DFT results

formula, case, functional, remark, result
reconstructed NH2-bearing α-cristobalite SiO2(101) carrying 4.9 adsorbed HF per nm², "reaction HF(g) → HF(surface, split or whole), cell area 1.63 nm²", rev-vdW-DF2//r2SCAN+rVV10, "not checked against measurements; the surface is metastable, as it has a lower form", ΔE_r averaged over coverage from 0 to this value -1.14 eV; ΔE_r averaged over the coverage interval starting at 3.7 nm⁻² and ending at this coverage -1.20 eV
"bare ZrN(100) following oxygen adsorption, 19.1 × 10¹⁴ cm⁻² O added", "reaction H2O(g) → O(surface) + H2(g), cell area 0.84 nm²", rev-vdW-DF2//r2SCAN+rVV10, "not checked against measurements; a rebuilt layer, which a real surface needn't reach; the slab may be too thin", ΔE_r averaged over coverage from 0 to this value -0.98 eV
"Ge(100) 2×1 with both atoms of every dimer bearing one H, and Br in place of 3.1 H per nm²", "reaction H(surface) + HBr(g) → Br(surface) + H2(g), cell area 1.28 nm²", (RPA+rSE)@PBEsol//r2SCAN+rVV10, r2SCAN+rVV10 missed its lab check on metals, ΔE_r averaged over coverage from 0 to this value -0.93 eV
initially clean W(100) after adsorption of 7.5 F atoms per nm², "reaction HF(g) → F(surface) + 1/2 H2(g), cell area 0.80 nm²", RPBE//r2SCAN+rVV10, r2SCAN+rVV10 missed its lab check; r2SCAN+rVV10's magnetism here may be an artefact, ΔE_r averaged over coverage from 0 to this value -1.62 eV
initially clean Rh(111) after adsorption of 12.1 F atoms per nm², "reaction 1/2 F2(g) → F(surface), cell area 0.75 nm²", rev-vdW-DF2//r2SCAN+rVV10, "r2SCAN+rVV10 missed its lab check; a rebuilt layer, which a real surface needn't reach; r2SCAN+rVV10's magnetism here may be an artefact", ΔE_r averaged over coverage from 0 to this value -2.31 eV; ΔE_r averaged over the coverage interval starting at 8.0 nm⁻² and ending at this coverage -2.00 eV
"(10-10) surface of GaN, capped with one F per top-layer Ga and one H per top-layer N, after removal of 1.0 N per nm² with 3 F put in place of each", "reaction N(surface) + 3/2 F2(g) → 3 F(surface) + 1/2 N2(g), cell area 0.99 nm²", RPBE//r2SCAN+rVV10, "not checked against measurements; a rebuilt layer, which a real surface needn't reach", ΔE_r averaged over coverage from 0 to this value -7.59 eV
Si(111)-F surface with 3.5 nm⁻² of additional adsorbed F on top of one F per top Si atom, "reaction F(g) → F(surface), cell area 1.15 nm²", HSE06//r2SCAN+rVV10, "r2SCAN+rVV10 missed its lab check on metals; a rebuilt layer, which a real surface needn't reach", ΔE_r averaged over coverage from 0 to this value -4.42 eV
"β-Si3N4(10-10) with 4.5 NH2 and 4.5 NH per nm², after replacing 3.0 NH2 per nm² by Cl", "reaction NH2(surface) + 1/2 Cl2(g) → Cl(surface) + 1/2 N2(g) + H2(g), 1.32 nm² cell", HSE06//r2SCAN+rVV10, not checked against measurements, ΔE_r averaged over coverage from 0 to this value -0.10 eV
initially clean Ru(10-10) after adsorption of 13.1 N atoms per nm², "reaction 1/2 N2(g) → N(surface), cell area 0.92 nm²", r2SCAN+rVV10, "this method missed its lab check; a rebuilt layer, which a real surface needn't reach; r2SCAN+rVV10's magnetism here may be an artefact", ΔE_r averaged over coverage from 0 to this value -0.35 eV; ΔE_r averaged over the coverage interval starting at 8.7 nm⁻² and ending at this coverage 0.32 eV
"4H-SiC(000-1), with one H on each top C atom, after adsorbing 1.0 O per nm²", "reaction O(g) → O(surface), 0.98 nm² cell", RPBE//r2SCAN+rVV10, "r2SCAN+rVV10 missed its lab check on metals; a rebuilt layer, which a real surface needn't reach; on the hexagonally stacked one of this polytype's two terraces", ΔE_r averaged over coverage from 0 to this value -4.44 eV
"initially bare α-Al2O3(1-102), after adsorbing 4.1 HBr per nm²", "reaction HBr(g) → HBr(surface, split or whole), 1.22 nm² cell", rev-vdW-DF2//r2SCAN+rVV10, not checked against measurements, ΔE_r averaged over coverage from 0 to this value -1.85 eV; ΔE_r averaged over the coverage interval starting at 1.6 nm⁻² and ending at this coverage -1.83 eV
"diamond(111), with one H on each top C atom, after adsorbing 1.1 O per nm²", "reaction H2O(g) → O(surface) + H2(g), cell area 0.88 nm²", HSE06//r2SCAN+rVV10, r2SCAN+rVV10 missed its lab check on metals, ΔE_r averaged over coverage from 0 to this value 1.08 eV
initially clean Ir(111) after adsorption of 11.8 O atoms per nm², "reaction H2O(g) → O(surface) + H2(g), cell area 0.76 nm²", r2SCAN+rVV10, "this method missed its lab check; a rebuilt layer, which a real surface needn't reach", ΔE_r averaged over coverage from 0 to this value 0.96 eV
"initially bare In0.5Ga0.5As(110), after adsorbing 12.3 Cl per nm²", "reaction 1/2 Cl2(g) → Cl(surface), 1.46 nm² cell", r2SCAN+rVV10, "this method missed its lab check on metals; a rebuilt layer, which a real surface needn't reach; the alloy is an ordered stand-in", ΔE_r averaged over coverage from 0 to this value -1.67 eV; ΔE_r averaged over the coverage interval starting at 11.0 nm⁻² and ending at this coverage -1.26 eV
"initially bare tetragonal SrTiO3(001), TiO2-ended, after adsorbing 7.4 HCl per nm²", "reaction HCl(g) → HCl(surface, split or whole), 1.21 nm² cell", HSE06//r2SCAN+rVV10, "not checked against measurements; a rebuilt layer, which a real surface needn't reach", ΔE_r averaged over coverage from 0 to this value -1.33 eV; ΔE_r averaged over the coverage interval starting at 5.0 nm⁻² and ending at this coverage -1.00 eV
"initially bare NbN(100), after replacing 1.3 N per nm² by 3 F each", "reaction N(surface) + 3/2 F2(g) → 3 F(surface) + 1/2 N2(g), 0.78 nm² cell", RPBE//r2SCAN+rVV10, not checked against measurements, ΔE_r averaged over coverage from 0 to this value -10.82 eV